Relaxed structures from a DFT study of an O vacancy near the interface of amorphous Al2O3 on monolayer WSe2

They can include metastable forms and reference structures, such as a clean host or a free molecule. Learned potentials proposed many of the starting structures, and made any amorphous part.

A periodic cell (Al128H16O199Se64W32, charge +1, net moment 1 μB), relaxed in HSE06+D3(BJ):
439
Lattice="13.1978 11.4296 0 -13.1978 11.4296 0 0 0 19.3007" pbc="T T T"
Se 2.29 3.689 1.624
Se -5.933 6.541 1.613
Se 3.955 6.534 1.589
Se 7.269 6.544 1.616
Se 0.631 6.551 1.639
Se -7.596 9.418 1.585
Se -4.287 9.421 1.614
Se -1.006 9.428 1.626
Se 2.295 9.415 1.594
Se 5.609 9.42 1.593
Se 8.914 9.423 1.627
Se -9.25 12.276 1.609
Se -5.937 12.285 1.618
Se 0.66 12.268 1.648
Se 3.956 12.278 1.61
Se 7.265 12.286 1.629
Se -7.59 15.12 1.625
Se 2.297 15.125 1.621
Se 5.61 15.121 1.629
Se 0.635 17.986 1.643
Se 3.954 17.966 1.591
Se 2.29 20.847 1.602
Se -1.006 20.86 1.639
Se 0.654 0.836 1.658
Se -1.019 3.734 1.707
Se -2.65 6.575 1.674
Se -2.644 12.288 1.653
Se 10.554 12.289 1.665
Se -4.297 15.143 1.664
Se 8.9 15.14 1.671
Se -1.012 15.166 1.692
Se -2.645 18.01 1.681
W -9.246 8.449 3.231
W 3.953 8.447 3.23
W -5.954 8.459 3.245
W -2.66 2.756 3.331
W 0.659 2.752 3.309
W -4.304 5.615 3.31
W -1.008 5.626 3.33
W 2.313 5.597 3.264
W 5.603 5.604 3.265
W -2.648 8.481 3.295
W 0.654 8.474 3.266
W 7.247 8.458 3.255
W -10.882 11.315 3.272
W -7.597 11.322 3.254
W -4.307 11.319 3.28
W -0.992 11.32 3.294
W 2.32 11.312 3.264
W 5.603 11.322 3.262
W 8.893 11.32 3.293
W 12.205 11.321 3.308
W -9.252 14.175 3.275
W -5.947 14.177 3.294
W -2.655 14.187 3.318
W 0.663 14.186 3.299
W 3.947 14.177 3.276
W 7.249 14.179 3.302
W -4.301 17.043 3.31
W 2.313 17.029 3.267
W 5.602 17.035 3.267
W -1.002 17.053 3.33
W -2.647 19.911 3.307
W 0.653 19.903 3.276
Se 0.678 0.837 4.937
Se 2.316 3.708 4.945
Se -5.968 6.578 4.927
Se 0.681 6.569 4.917
Se 3.957 6.557 4.902
Se 7.232 6.571 4.93
Se -7.615 9.406 4.885
Se -4.33 9.405 4.91
Se -0.985 9.421 4.939
Se 2.332 9.396 4.894
Se 5.582 9.403 4.892
Se 8.869 9.405 4.925
Se -9.234 12.268 4.923
Se -5.961 12.262 4.93
Se -2.659 12.261 4.942
Se 0.679 12.27 4.916
Se 3.96 12.268 4.923
Se 7.236 12.265 4.94
Se -7.606 15.133 4.931
Se 2.315 15.138 4.942
Se 5.589 15.137 4.936
Se 0.681 17.997 4.926
Se 3.957 17.99 4.906
Se 2.332 20.828 4.902
Se -0.991 3.707 4.976
Se -2.661 6.591 4.965
Se 10.54 12.262 4.959
Se -4.313 15.132 4.965
Se -0.989 15.132 4.968
Se 8.881 15.138 4.973
Se -2.657 18.013 4.968
Se -0.983 20.85 4.953
H 1.263 7.425 6.963
H 1.584 11.225 7.014
H -11.443 10.937 7.122
H 1.339 18.78 7.057
H -3.622 6.256 7.444
H -3.707 17.671 7.419
H -5.763 8.486 7.742
O -3.493 10.286 7.744
O 1.416 10.61 7.735
O 12.339 11.988 7.717
O -0.874 12.074 7.662
H 7.439 8.507 7.826
O -6.239 9.328 7.801
O 9.691 10.242 7.825
O 1.392 2.175 7.925
O -3.72 5.448 7.945
O 1.252 7.671 7.903
O 6.953 9.343 7.88
O -11.724 10.447 7.896
O 1.374 13.749 7.894
Al -2.593 11.858 7.989
O -3.801 16.883 7.952
O 1.298 18.953 8.009
O 4.187 7.475 8.088
Al 10.627 11.789 8.068
O 4.219 18.908 8.119
O -6.316 6.131 8.158
O 6.778 6.108 8.186
O -4.126 12.577 8.158
O 9.125 12.56 8.245
O -1.5 3.266 8.348
O -6.618 11.831 8.329
O 6.641 11.906 8.327
O 4.301 13.406 8.347
O -6.124 14.797 8.263
O 7.107 14.834 8.313
O -1.163 6.037 8.369
O -1.092 9.006 8.397
Al -5.176 10.877 8.354
Al 8.034 10.889 8.422
O -8.945 13.284 8.388
Al -0.25 13.656 8.444
O -1.578 14.699 8.357
O -1.225 17.454 8.378
O -1.081 20.385 8.416
Al -0.234 2.154 8.453
O 4.368 4.644 8.522
Al -7.887 8.909 8.493
Al 5.277 8.912 8.471
O 4.239 10.337 8.535
O 4.412 16.169 8.525
O -9.011 10.238 8.638
Al -0.241 10.611 8.567
Al -0.198 21.97 8.64
Al -0.349 7.43 8.745
Al -7.823 14.633 8.659
Al 5.411 14.745 8.674
Al -2.258 4.753 8.831
Al -5.23 4.976 8.817
Al -2.335 16.19 8.841
Al -5.316 16.378 8.8
Al -0.35 18.805 8.778
Al 5.275 6.263 8.939
Al 2.652 7.39 8.934
Al 5.058 11.879 8.943
Al 5.379 17.739 8.908
Al -8.18 11.775 9.003
Al 2.617 13.51 9.005
Al 2.727 18.703 9.036
Al 10.555 9.43 9.124
Al -2.671 9.498 9.085
Al -10.606 13.352 9.081
Al -4.926 13.772 9.079
Al 8.292 13.782 9.102
Al 2.424 10.383 9.213
Al -10.765 10.199 9.45
O -3.849 3.716 9.539
O -3.905 15.15 9.548
O -1.862 11.087 9.622
O 2.226 5.888 9.728
O 11.338 11.019 9.687
O -7.28 8.005 9.837
O 5.813 7.961 9.841
O -3.411 8.192 9.89
O 2.717 11.967 9.928
O 2.324 17.225 9.884
O 2.816 8.79 10.027
O 0.72 10.171 9.984
O -3.483 19.651 9.981
Al 3.416 4.584 10.061
O -4.758 10.442 10.075
O -10.497 11.849 10.052
O 0.695 21.507 10.097
O -0.078 1.722 10.236
O 8.372 10.508 10.165
O -0.046 13.211 10.209
Al 3.649 16.02 10.191
O 2.827 19.994 10.257
O 2.409 3.151 10.387
O -7.78 14.587 10.444
O 2.515 14.6 10.428
O 0.184 7.442 10.484
O 5.316 14.826 10.508
O 0.121 18.837 10.513
O -5.4 13.084 10.593
O 7.763 13.201 10.646
O -5.669 16.406 10.638
O -5.568 5.026 10.66
O -2.528 5.509 10.672
O 4.702 5.731 10.683
O -8.095 11.913 10.749
O 5.096 12.131 10.685
O -2.617 16.96 10.697
O 4.926 17.336 10.654
Al 1.076 5.969 11.116
Al -4.636 8.938 11.127
Al -1.24 12.186 11.116
Al 1.035 17.415 11.131
Al -3.939 4.441 11.24
Al 8.565 9.022 11.215
Al 11.933 12.131 11.161
O 0.097 4.482 11.294
Al -2.478 7.261 11.279
Al -0.02 9.254 11.319
Al -4.016 15.88 11.25
O 0.075 15.918 11.306
Al -4.581 11.668 11.424
Al -6.996 13.122 11.438
Al -2.613 18.676 11.384
Al -0.058 20.603 11.423
Al 0.846 2.767 11.494
Al -7.444 7.673 11.517
Al 5.801 7.897 11.533
Al 8.558 11.754 11.476
Al 6.167 13.279 11.516
Al 0.92 14.221 11.503
Al -7.226 15.984 11.485
Al 3.506 12.206 11.576
Al 6.053 16.195 11.57
O -1.715 8.875 11.682
Al -9.679 11.877 11.694
O -2.937 12.371 11.655
O 10.237 12.372 11.691
Al 2.949 9.005 11.771
O -1.784 20.258 11.754
O -4.07 7.456 12.005
O -6.26 8.911 12.013
O 6.904 9.084 12.065
O -4.244 18.901 12.089
Al 2.88 19.797 12.075
O -2.73 3.483 12.166
Al -1.456 4.743 12.174
O -0.54 10.864 12.204
O -2.798 14.933 12.19
Al -1.496 16.166 12.184
O 2.371 5.878 12.343
O 4.215 7.959 12.263
O 3.6 10.544 12.336
O -0.639 22.237 12.288
O -9.638 10.2 12.403
O 6.202 6.413 12.496
O 1.338 8.865 12.455
O -4.079 10.085 12.463
O -6.091 11.796 12.52
O 1.846 12.568 12.464
O 2.116 17.82 12.455
O -0.625 1.84 12.649
O -6.722 6.346 12.631
O -1.465 6.498 12.636
O 9.092 10.124 12.568
O 7.053 11.917 12.555
O -11.358 12.275 12.582
O -0.654 13.308 12.618
O -6.583 14.573 12.591
O 6.608 14.738 12.631
O 1.234 20.278 12.611
Al 4.221 6.225 12.659
O -8.768 7.756 12.685
O -1.595 17.902 12.71
O 4.471 4.409 12.751
O -8.942 13.153 12.821
O 4.3 13.385 12.773
O 1.823 14.989 13.046
O 4.523 16.218 13.018
O 1.746 3.315 13.052
O -4.428 5.107 13.12
Al -2.336 10.018 13.05
Al 10.859 10.038 13.111
O -4.606 16.525 13.059
Al -5.072 6.745 13.16
Al -2.597 13.363 13.214
Al 10.607 13.373 13.236
Al -5.351 18.121 13.156
Al 0.31 11.989 13.437
Al 0.284 0.466 13.497
Al -5.833 9.651 13.596
Al 7.346 9.673 13.694
Al 2.671 16.612 13.699
O -0.947 4.315 13.825
Al 2.751 4.715 13.776
O -4.453 13.609 13.783
O 8.743 13.656 13.792
Al -8.003 14.489 13.815
Al -5.301 15.135 13.811
O -0.971 15.722 13.824
Al 5.067 17.877 13.827
Al -10.499 13.24 13.874
Al 2.744 13.461 13.865
Al 5.201 14.673 13.896
Al 7.947 15.211 13.86
O -2.348 11.521 14.03
Al -9.255 10.296 14.106
Al 3.982 10.478 14.064
O 10.85 11.548 14.092
Al -5.674 12.402 14.097
Al 7.511 12.469 14.135
Al 1.224 9.021 14.201
Al -1.349 7.101 14.262
O -5.292 8.035 14.343
O -2.174 8.713 14.35
Al -1.399 18.528 14.322
Al 1.164 20.423 14.34
Al 0.463 3.497 14.383
O 3.825 6.108 14.422
O 7.668 7.961 14.427
Al 0.516 15.05 14.362
O -2.214 20.155 14.423
O -7.604 9.943 14.603
O 5.598 10.004 14.589
O 0.543 10.592 14.631
O 2.927 9.171 14.696
O 3.617 3.219 14.843
O -5.247 10.863 14.775
O 7.931 10.919 14.822
O 3.348 11.95 14.819
O 0.971 13.346 14.803
O -6.655 15.711 14.783
O 6.575 15.777 14.835
O 3.619 17.632 14.842
O 0.477 21.986 14.755
O 0.958 1.831 14.885
O 0.283 7.673 14.853
O -10.325 9.061 14.872
O -9.861 11.814 14.881
O -7.051 13.203 14.882
O 6.15 13.278 14.918
O 3.681 14.667 14.941
O -2.179 2.366 14.975
O 1.482 4.866 15.002
O -2.19 13.756 14.972
O 1.42 16.427 15.006
O 0.195 19.099 14.991
Al -1.955 4.107 15.318
Al -1.956 15.491 15.319
O -2.04 5.992 15.461
O -7.303 6.943 15.478
O -2.072 17.38 15.489
Al -2.525 12.087 15.712
Al 10.703 12.144 15.763
O -3.718 4.227 15.944
Al 4.571 6.413 15.955
O -3.726 15.614 15.953
Al -5.58 7.661 16.088
Al -2.571 8.968 16.093
O -0.359 3.637 16.22
Al 7.757 7.736 16.208
O -0.342 15.068 16.218
Al -2.559 20.443 16.165
Al -7.392 10.16 16.374
Al 5.817 10.209 16.376
O -4.199 12.632 16.406
O 9.023 12.692 16.438
Al 4.437 17.875 16.358
O -3.732 7.74 16.505
Al 3.106 8.977 16.49
O -3.224 10.49 16.514
Al 0.261 10.601 16.466
Al -4.921 10.919 16.523
O -0.901 11.963 16.488
Al -6.552 16.126 16.474
Al 6.667 16.186 16.535
Al 3.634 3.473 16.638
O 9.961 10.527 16.563
Al 8.289 11.012 16.566
Al -9.944 11.923 16.641
Al 3.251 11.988 16.594
O 12.298 12.008 16.586
Al 0.307 13.309 16.613
O -3.687 19.168 16.576
Al 0.239 22.048 16.582
Al 0.372 1.894 16.701
Al 0.938 4.818 16.675
Al -3.482 5.974 16.67
Al 0.276 7.831 16.683
Al -10.138 8.959 16.683
Al -7.078 13.205 16.656
Al 6.112 13.258 16.692
Al 3.661 14.95 16.698
Al 0.926 16.299 16.695
Al -3.488 17.349 16.659
O 4.845 4.791 16.811
O -0.96 9.09 16.821
O -5.974 9.24 16.81
O 7.234 9.29 16.843
O -5.411 17.448 16.753
Al 0.216 19.274 16.81
O -5.367 6.011 16.875
O 1.432 9.196 16.884
O 4.107 10.411 16.888
O 3.822 7.543 16.97
O -9.08 10.373 16.973
O 1.548 11.966 17.018
Al -4.19 14.251 17.009
Al 9.017 14.316 17.035
O 4.898 16.241 16.988
O -0.998 20.555 16.951
O 1.381 20.627 17.032
O -6.568 11.598 17.051
O 6.628 11.644 17.076
O -11.636 11.939 17.114
O -8.837 13.313 17.078
O 4.36 13.333 17.137
O -6.015 14.552 17.203
O 7.198 14.586 17.232
O 2.03 3.557 17.278
O 2.077 15.13 17.324
O 0.481 6.302 17.39
O 3.767 19.029 17.376
O 0.409 17.73 17.482
O -2.645 5.534 18.149
O -2.926 2.92 18.248
H -1.751 5.873 18.231
O -2.945 14.281 18.236
O -2.747 16.914 18.184
H -1.364 13.796 18.343
H -1.87 17.276 18.326
O -0.349 2.238 18.417
H -1.341 2.421 18.375
H -2.734 3.874 18.412
O -0.371 13.608 18.364
H -2.778 15.234 18.422
H 0.034 14.284 18.917
H 0.043 2.908 18.986

A periodic cell (Al128H16O199Se64W32), relaxed in HSE06+D3(BJ):
439
Lattice="13.1978 11.4296 0 -13.1978 11.4296 0 0 0 19.3007" pbc="T T T"
Se 0.697 0.882 1.645
Se 2.33 3.738 1.615
Se -5.896 6.587 1.597
Se 0.674 6.6 1.63
Se 3.991 6.58 1.579
Se 7.303 6.588 1.601
Se -10.87 9.463 1.588
Se -7.559 9.465 1.573
Se -4.249 9.467 1.601
Se -0.966 9.474 1.618
Se 2.33 9.462 1.587
Se 5.642 9.464 1.578
Se 8.95 9.466 1.606
Se -9.213 12.324 1.6
Se -5.9 12.332 1.606
Se -2.606 12.332 1.642
Se 0.698 12.313 1.643
Se 3.988 12.324 1.6
Se 7.299 12.331 1.608
Se 10.592 12.331 1.644
Se -7.554 15.167 1.614
Se 2.332 15.169 1.613
Se 5.644 15.166 1.614
Se 0.673 18.03 1.629
Se 3.989 18.01 1.58
Se -0.968 20.903 1.621
Se -4.26 3.757 1.651
Se -0.975 3.78 1.688
Se -2.609 6.62 1.654
Se -4.261 15.188 1.65
Se -0.974 15.209 1.681
Se -2.61 18.05 1.655
W -9.209 8.494 3.219
W -5.917 8.504 3.232
W 3.989 8.494 3.22
W 7.283 8.504 3.237
W -7.56 11.367 3.243
W 5.64 11.368 3.246
W -2.621 2.8 3.308
W 0.698 2.798 3.296
W 2.351 5.644 3.257
W -4.264 5.66 3.292
W -0.968 5.671 3.314
W 5.64 5.65 3.254
W -2.611 8.524 3.282
W 0.691 8.519 3.26
W -10.844 11.359 3.262
W -4.269 11.364 3.268
W -0.956 11.366 3.286
W 2.356 11.358 3.259
W 8.93 11.365 3.271
W 12.242 11.366 3.289
W -9.214 14.222 3.266
W -5.911 14.223 3.282
W -2.62 14.231 3.306
W 0.699 14.23 3.293
W 3.984 14.223 3.266
W 7.287 14.223 3.282
W -4.263 17.089 3.293
W -0.968 17.1 3.313
W 2.349 17.074 3.257
W 5.64 17.08 3.253
W 0.69 19.948 3.261
W -2.611 19.953 3.286
Se 0.711 0.882 4.922
Se 2.352 3.752 4.936
Se -5.928 6.622 4.912
Se -2.623 6.632 4.95
Se 0.716 6.614 4.911
Se 3.996 6.605 4.896
Se 7.271 6.619 4.916
Se -10.83 9.441 4.89
Se 2.369 9.442 4.889
Se -7.577 9.451 4.872
Se -4.293 9.45 4.898
Se -0.951 9.465 4.931
Se 5.621 9.452 4.875
Se 8.907 9.452 4.904
Se -9.197 12.312 4.913
Se -5.923 12.308 4.918
Se -2.624 12.307 4.933
Se 0.713 12.314 4.915
Se 4.001 12.313 4.913
Se 7.276 12.31 4.92
Se 10.575 12.306 4.937
Se -7.568 15.18 4.921
Se 2.352 15.183 4.935
Se 5.63 15.182 4.921
Se 0.715 18.043 4.913
Se 3.996 18.036 4.894
Se -0.95 20.894 4.933
Se -4.277 3.752 4.952
Se -0.957 3.751 4.958
Se -4.276 15.179 4.952
Se -0.956 15.18 4.957
Se -2.622 18.059 4.952
H 1.314 7.408 7.016
H -11.495 11.079 7.131
H 1.602 11.222 7.065
H 1.377 18.843 7.058
H -3.682 17.666 7.436
H -3.621 6.271 7.452
O 12.333 11.999 7.719
O -0.869 12.053 7.689
H -5.766 8.485 7.757
H 7.427 8.485 7.815
O -6.239 9.33 7.8
O 6.946 9.325 7.845
O 9.691 10.236 7.829
O -3.485 10.271 7.771
O 1.429 10.592 7.772
O 1.397 2.191 7.926
O -3.718 5.46 7.949
O -11.733 10.495 7.855
O 1.382 13.72 7.923
O 1.293 7.638 7.958
Al -2.583 11.839 8.037
O -3.78 16.87 7.956
O 1.315 18.984 8.013
O 4.212 7.481 8.144
Al 10.623 11.783 8.081
O 4.216 18.916 8.127
O -6.315 6.14 8.16
O 6.807 6.119 8.207
O -4.113 12.566 8.184
O 9.122 12.563 8.208
O -6.603 11.844 8.321
O 6.618 11.883 8.291
O -6.117 14.802 8.28
O 7.111 14.842 8.313
O -1.494 3.276 8.353
O -1.155 6.04 8.381
O -1.07 8.981 8.423
Al -5.173 10.871 8.369
Al 8.016 10.874 8.408
O -8.933 13.314 8.394
O 4.299 13.402 8.369
O -1.561 14.689 8.376
O -1.209 17.446 8.385
O -1.079 20.377 8.411
Al -0.229 2.164 8.464
O 4.383 4.666 8.544
Al -7.89 8.919 8.495
Al 5.294 8.921 8.508
Al -0.243 13.635 8.473
O 4.415 16.168 8.535
O -8.997 10.27 8.609
O 4.234 10.33 8.569
Al -0.228 10.594 8.599
Al -0.204 21.971 8.63
Al -7.813 14.66 8.679
Al 5.413 14.743 8.687
Al -2.256 4.761 8.843
Al -5.229 4.986 8.825
Al -0.316 7.408 8.787
Al -5.292 16.379 8.819
Al -0.335 18.8 8.778
Al -2.319 16.182 8.861
Al 5.375 17.738 8.903
Al 5.307 6.268 8.969
Al 2.687 7.365 9.007
Al -8.164 11.802 8.996
Al 5.057 11.875 8.961
Al 2.621 13.498 9.044
Al 10.556 9.419 9.127
Al -2.654 9.466 9.097
Al -10.599 13.387 9.087
Al -4.926 13.765 9.091
Al 8.32 13.796 9.081
Al 2.728 18.724 9.061
Al 2.432 10.365 9.261
Al -10.758 10.241 9.394
O -3.839 3.731 9.541
O -1.859 11.058 9.646
O -3.898 15.137 9.556
O 11.342 11.01 9.683
O 2.278 5.866 9.812
O -7.279 8.017 9.836
O 5.873 8.005 9.879
O -3.437 8.187 9.902
O 2.342 17.238 9.895
O 0.726 10.146 10.019
O -10.492 11.87 10.039
O 2.719 11.954 9.969
O -3.467 19.651 10.01
Al 3.498 4.565 10.137
O 2.836 8.777 10.089
O -4.798 10.443 10.094
O 8.314 10.489 10.138
O 0.718 21.498 10.064
O -0.055 1.729 10.237
O -0.048 13.174 10.233
Al 3.651 16.022 10.213
O 2.871 20.063 10.233
O 2.44 3.147 10.426
O 0.217 7.422 10.524
O -7.806 14.645 10.474
O 2.509 14.602 10.452
O 5.316 14.825 10.513
O 0.176 18.823 10.496
O -5.418 13.099 10.61
O 7.79 13.194 10.604
O -5.569 5.025 10.666
O -2.526 5.512 10.676
O 4.755 5.772 10.698
O -8.097 11.966 10.741
O 5.099 12.131 10.704
O -5.647 16.411 10.651
O -2.619 16.945 10.698
O 4.943 17.341 10.657
Al -4.667 8.932 11.133
Al -1.248 12.158 11.146
Al 1.034 17.372 11.144
Al 1.124 5.961 11.187
Al 11.946 12.146 11.155
Al -3.938 4.446 11.255
O 0.125 4.484 11.338
Al -2.507 7.249 11.3
Al 8.578 9.044 11.25
Al -4.011 15.86 11.267
O 0.056 15.872 11.292
Al -0.02 9.226 11.351
Al -4.61 11.668 11.439
Al -2.606 18.664 11.398
Al -0.011 20.579 11.396
Al 0.872 2.75 11.541
Al -7.454 7.64 11.507
Al 8.607 11.734 11.455
Al -7.007 13.161 11.476
Al 6.227 13.257 11.496
Al 0.91 14.195 11.529
Al -7.196 16.031 11.531
Al 5.834 7.896 11.566
Al 3.516 12.179 11.62
O 10.261 12.461 11.632
Al 6.052 16.178 11.584
O -1.728 8.852 11.686
Al -9.676 11.955 11.683
O -2.954 12.345 11.665
Al 2.956 8.978 11.834
O -1.701 20.201 11.765
O -4.105 7.441 12.009
O -6.291 8.897 12.025
Al 2.967 20.017 12.032
O -4.226 18.917 12.125
O -2.728 3.513 12.196
Al -1.439 4.743 12.197
O 6.927 9.084 12.173
O -0.56 10.828 12.232
O -2.798 14.904 12.195
Al -1.493 16.131 12.195
O 4.261 7.973 12.329
O -0.607 22.238 12.255
O 2.394 5.935 12.446
O 9.267 10.2 12.402
O -9.607 10.285 12.419
O 3.604 10.521 12.398
O 6.238 6.403 12.52
O 1.332 8.848 12.5
O -4.107 10.068 12.476
O -6.114 11.806 12.53
O 7.078 11.939 12.508
O 1.828 12.507 12.503
O 2.035 17.663 12.507
O -0.615 1.851 12.645
O -6.752 6.338 12.644
O -8.807 7.759 12.649
O -11.359 12.342 12.563
O -0.674 13.268 12.638
O -6.565 14.601 12.623
O 6.604 14.718 12.627
O 1.297 20.278 12.582
O -1.497 6.489 12.662
O -1.601 17.858 12.712
O 4.486 4.442 12.778
Al 4.27 6.256 12.789
O -8.929 13.192 12.833
O 4.255 13.359 12.815
O 4.511 16.19 13.018
O 1.765 3.357 13.103
O -4.463 5.094 13.131
Al -2.362 9.991 13.063
Al 10.912 10.014 13.081
O 1.788 14.914 13.083
O -4.582 16.511 13.074
Al -5.101 6.729 13.173
Al -2.609 13.334 13.229
Al 10.607 13.375 13.222
Al -5.315 18.106 13.19
Al 0.275 0.475 13.498
Al 0.292 11.952 13.467
Al -5.847 9.634 13.606
Al 2.638 16.544 13.727
O -4.457 13.588 13.798
O 8.744 13.627 13.775
O -0.98 15.686 13.84
Al 5.01 17.865 13.81
O -0.943 4.312 13.855
Al 2.774 4.766 13.877
Al 7.116 9.501 13.89
Al -10.491 13.289 13.885
Al 2.72 13.416 13.902
Al -7.979 14.538 13.861
Al 5.186 14.633 13.891
Al -5.258 15.143 13.887
Al 7.94 15.179 13.879
O -2.378 11.489 14.044
Al -9.263 10.347 14.142
Al 3.915 10.438 14.14
O 10.889 11.542 14.051
Al -5.696 12.399 14.112
Al 7.523 12.409 14.109
Al 1.178 8.981 14.246
Al -1.391 7.07 14.293
Al -1.415 18.503 14.314
Al 1.169 20.39 14.315
Al 0.476 3.521 14.425
O -5.314 8.022 14.354
O -2.22 8.681 14.363
Al 0.492 14.999 14.397
O -2.237 20.123 14.402
O 3.906 6.109 14.531
O 7.616 7.866 14.489
O -7.628 9.946 14.622
O 5.509 9.932 14.7
O 0.493 10.553 14.667
O 0.472 21.959 14.726
O 2.868 9.133 14.764
O 7.902 10.823 14.75
O -5.275 10.852 14.781
O 0.93 13.293 14.841
O -6.642 15.701 14.832
O 6.549 15.729 14.842
O 3.582 17.611 14.84
O 0.934 1.827 14.887
O 3.624 3.244 14.881
O 0.233 7.638 14.897
O -10.33 9.081 14.862
O -9.886 11.85 14.891
O 3.312 11.914 14.887
O -7.07 13.195 14.901
O 6.147 13.222 14.89
O -2.2 2.341 14.983
O -2.191 13.721 14.987
O 3.665 14.643 14.959
O 0.193 19.07 14.96
O 1.474 4.887 15.068
O 1.412 16.356 15.053
Al -1.978 4.077 15.328
Al -1.976 15.468 15.327
O -2.1 5.954 15.474
O -7.342 6.933 15.457
O -2.081 17.363 15.495
Al -2.564 12.057 15.724
Al 10.661 12.089 15.728
O -3.78 4.182 15.916
O -3.756 15.577 15.89
Al 4.673 6.54 16.101
Al -5.633 7.631 16.092
Al -2.631 8.93 16.108
Al -2.654 20.37 16.142
O -0.37 3.616 16.242
O -0.368 15.031 16.25
Al 7.483 7.573 16.308
Al 4.41 17.855 16.349
Al -7.432 10.143 16.396
O -4.225 12.611 16.414
O 8.942 12.629 16.353
O -3.787 7.697 16.52
Al 5.744 10.086 16.513
O -3.273 10.456 16.526
O 9.929 10.495 16.511
Al 0.197 10.559 16.501
Al -4.961 10.904 16.531
Al 8.231 10.915 16.516
O -0.957 11.918 16.523
Al -6.587 16.116 16.545
Al 6.63 16.127 16.541
Al 3.013 8.89 16.567
O 12.253 11.959 16.563
Al 0.248 13.26 16.639
O -3.805 19.121 16.551
Al 0.186 21.999 16.55
Al 0.308 1.849 16.687
Al 3.63 3.503 16.69
Al 0.922 4.812 16.738
Al -3.544 5.927 16.673
Al 0.214 7.794 16.733
Al -10.174 8.952 16.675
Al -9.989 11.935 16.655
Al 3.202 11.932 16.66
Al -7.115 13.19 16.675
Al 6.074 13.19 16.658
Al 3.637 14.917 16.716
Al 0.907 16.255 16.729
Al -3.517 17.342 16.67
O -1.033 9.046 16.849
O -6.019 9.213 16.82
Al 0.169 19.234 16.78
O 4.849 4.774 16.896
O -5.424 5.972 16.878
O 1.344 9.18 16.945
O 7.259 9.279 16.869
O -5.359 17.311 16.921
O -1.059 20.499 16.907
O 3.486 7.363 17.044
O 4.026 10.328 16.985
O -9.127 10.374 16.974
Al -4.227 14.242 16.995
Al 8.961 14.244 16.98
O 4.868 16.222 16.994
O 1.335 20.59 17.01
O -6.604 11.578 17.066
O 6.568 11.579 17.059
O -11.686 11.911 17.107
O 1.494 11.936 17.066
O -8.872 13.305 17.102
O 4.328 13.289 17.149
O -6.036 14.509 17.228
O 7.151 14.523 17.222
O 2.027 3.571 17.337
O 0.339 6.258 17.448
O 2.071 15.117 17.381
O 3.75 19.026 17.36
O 0.367 17.7 17.481
O -2.705 5.461 18.146
O -2.672 16.889 18.149
O -2.99 2.84 18.203
H -1.798 5.778 18.192
O -2.977 14.29 18.217
H -1.758 17.186 18.18
H -1.417 2.347 18.348
H -1.437 13.78 18.34
O -0.423 2.176 18.409
H -2.803 3.794 18.376
O -0.444 13.574 18.384
H -2.788 15.247 18.381
H -0.044 14.264 18.923
H -0.054 2.877 18.957
